Calculated properties

Calculations on rhombohedral BaRhCu2 (R-3m) with SCAN+rVV10 (remark: doubtful: it includes the strain energy of another functional's geometry) yield a formation enthalpy of -0.10 eV atom⁻¹.

With rev-vdW-DF2, we obtain for the Se_Te defect in 1T-hafnium ditelluride (P-3m1) (site fraction 1/18) a substitution energy of -0.74 eV.

With DFT (PBEsol), we obtain for WSn3S4Se4 (Cm) an electronic density of states near the Fermi level (within about 0.4 eV) of 0.382 states/eV per atom.

Calculations on the La_Ca defect (12-fold site) in trigonal Ca3Pd9B2Ge (P-3) (site fraction 1/9) with DFT (PBEsol) yield a substitution energy of -0.34 eV.

Calculations on the Na_Si defect in hexagonal Y5Si3 (P6_3/mcm) (doped with 8.33% sodium) with optB88-vdW yield an electronic density of states near the Fermi level (within about 0.4 eV) of 0.771 states/eV per atom.

With HSE06 hybrid DFT, we obtain for trigonal TiNb7Al4C4 (P3m1) a formation enthalpy of -0.71 eV atom⁻¹.

Calculations on rhombohedral KScSe2 (R-3m) with r2SCAN meta-GGA yield an average volume per atom of 26.1 Å³/atom.

Calculations on monoclinic CaMg3Zn(010) (P2_1/m) (thickness t = 4.3 Å) with r2SCAN meta-GGA yield a ⟨d_NN⟩ of 2.801 Å, a film thickness t from the outermost nuclear positions of 2.091 Å and a shortest interatomic distance d_min of 2.721 Å.

With SG4, we obtain for the Au_Ni defect (next to 6 Al and 6 Ni) in orthorhombic Ni5Al3 (Cmmm) (site fraction 1/20) an electronic density of states near the Fermi level (within about 0.4 eV) of 0.471 states/eV per atom.

With r2SCAN meta-GGA, we obtain for the Ni_Ir defect in monoclinic iridium diphosphide (IrP2) (P2_1/c) (site fraction 1/12) a unit-cell parameter a of 5.764 Å, a b lattice parameter of 5.782 Å, a length of lattice vector c of 5.851 Å, an avg. dopant–NN distance (6 neighbors) of 2.323 Å and a change in average atomic volume of -0.521 %.

With B3LYP, we obtain for a neutral N vacancy (site 6 of 8) in In2GaAl5N8 (Cm) (32-atom cell) a theoretical largest eigenvalue gap in the neighborhood of the Fermi level of 2.247 eV and a theoretical energy separation between the highest filled and lowest empty states of 0.000 eV.

Calculations on monoclinic Li2CaY3S6 (C2/m) with r2SCAN meta-GGA yield a formation enthalpy of -2.23 eV atom⁻¹.

Calculations on tetragonal PtIn5(110) (I4/mcm) (thickness t = 7.0 Å) with vdW-DF-C09 yield an E_vac − E_F of 3.93 eV.

With DFT (PBEsol), we obtain for the neutral Ir_Ca defect in tetragonal CaIrSn3 (I4mm) (pure-element reservoirs, 25-atom supercell) an E_form of 3.13 eV.

With DFT-LDA, we obtain for tetragonal PdAuSn(110) (I4mm) (thickness t = 7.5 Å) a theoretical energy gap of 0.00 eV.

Calculations on the (001) surface of KAs (P212121) (11.5 Å film) with WC yield an electron affinity of 0.55 eV.

Calculations on the Hg_Al defect (site 1 of 4) in trigonal aluminum (Al) (P31m) (site fraction 1/54) with DFT (PBEsol) yield a substitution energy of 0.32 eV.

Calculations on hexagonal Pd6Cu2Ge(10-10) (P-62m) (thickness t = 18.8 Å) with r2SCAN meta-GGA yield a ⟨d_NN⟩ of 2.554 Å, a film thickness t from the outermost nuclear positions of 17.11 Å and a shortest interatomic distance d_min of 2.477 Å.

With r2SCAN+D3(BJ), we obtain for the (010) surface of IrAsTe (Pca21) (18.5 Å film) an E_vac − E_VBM of 5.10 eV.

With r2SCAN meta-GGA, we obtain for rhombohedral Y2SnN(11-20) (R-3m) (thickness t = 5.2 Å) an E_vac − E_F of 2.83 eV.

With HSE06+D3(BJ), we obtain for monoclinic Sb2SSe2 (C2/m) a median of the optical transition energies of 2.687 eV.

Calculations on Ta substituting for Co in Heusler TiCo2Al (Fm-3m) (25% Ta) with DFT (PBEsol) yield an avg. dopant–NN distance (8 neighbors) of 2.740 Å and a change in average atomic volume of 10.78 %.

With DFT-LDA, we obtain for tetragonal BaCo2Ge2(100) (I4/mmm) (thickness t = 9.9 Å) an E_vac − E_F of 3.98 eV.

Calculations on tetragonal TiAlN (I-4m2) with DFT (PBEsol) yield a formation enthalpy of -0.87 eV atom⁻¹.

Calculations on tetragonal Fr2HgF2Cl2(100) (I4/mmm) (thickness t = 7.4 Å) with DFT (PBEsol) yield an electron affinity of 3.30 eV.

Calculations on rhombohedral K3Na3As2PH3 (R3) with mTASK yield a m_e* of 0.59 m_e.

Calculations on tetragonal TaVSi (P4/nmm) with r2SCAN+SOC yield a formation enthalpy of -0.63 eV atom⁻¹.

Calculations on Au substituting for Pd in L12 PdCu3 (Pm-3m) (1 in 8) with DFT (PBEsol) yield a substitution energy of 0.07 eV.

With ωB97X, we obtain for the neutral H_i defect in trigonal BaMnPtO6 (P312) (27-atom host supercell) a theoretical energy separation between the highest filled and lowest empty states of 5.684 eV, a total spin moment per cell of 4 Bohr magnetons and a highest spin moment of any atom of 2.869 Bohr magnetons.

With DFT-LDA, we obtain for tetragonal FeCoNi3 (I4mm) an electronic density of states near the Fermi level (within about 0.2 eV) of 1.271 states/eV per atom, a near-E_F spin polarization of -64.98 % and a highest spin moment of any atom of 2.427 Bohr magnetons.

Calculations on Ca2HfPbO6 (P21/c) with DFT (PBEsol) yield a theoretical energy gap of 2.43 eV.

With DFT (PBEsol), we obtain for trigonal PdAu3In3Sn3(11-20) (P3m1) (thickness t = 8.9 Å) (remark: doubtful) an electronic density of states near the Fermi level (within about 0.2 eV) of 0.460 states/eV per atom.